Computed values

* (2×2)-O/Ru(0001) (0.25 ML, hcp hollow), surface Ru atom (bonded to 9 Ru, and to Cl of the adsorbate; 1.2 Å below the adsorbate-free surface's top heavy atom; one of 4 alike) beside reacted SnCl4 (split into Cl3Sn (on O and Ru) and Cl (on Ru)), coverage 0.99 × 10¹⁴ cm⁻²: r2SCAN on r2SCAN+rVV10 geometries (remark: other products may be lower) Bader charge of Ru (ground state) 0.13 e, Bader charge of Ru (with the core hole, counting its charge) -0.17 e, range of the initial-state Ru 3d5/2 shifts over the like atoms (highest less lowest) 0.06 eV